LAK on r²SCAN geometries run on amorphous InGaZnO4 of low density (5.53 g/cm³), O atom (bonded to 1 In and 2 Ga; to 1 In and 3 Ga without the defect; 2.89 Å from the defect) at interstitial H (charge +1; as a hydroxyl; nearest metals Zn at 2.5 Å, Ga at 2.7 Å, In at 2.8 Å, Zn at 2.9 Å and Zn at 3.0 Å) (remark: such values missed their lab check; a learned potential made the glass) finished: quadrupole coupling C_Q of ¹⁷O = 3.86 MHz